Calculated properties

crystal, space group, case, functional, remark, local spin population from Voronoi analysis [electrons]
polar orthorhombic HfO2, "Pca2_1, No. 29", "complex of hafnium-site yttrium and hafnium-site titanium, charge 0, spin 1/2, about C1 symmetry, nucleus: Hf with 7 O at 2.08 to 2.20 Å, 2.13 Å from the atom with the most spin", r2SCAN on HSE06 geometries, "a lower, rearranged state exists; the electron may be partly the host's own", -0.008
4H-SiC, P63mc, "Sc on Si's site next to a vacancy of C, 4H polytype, charge 0, spin 1/2, on the hexagonal site of C and the quasi-cubic site of Si, about Cs symmetry, nucleus: Si with 4 C at 1.88 to 1.89 Å, 3.01 Å from the atom with the most spin, mean of 2 alike", PBEsol on HSE06 geometries, -, 0.013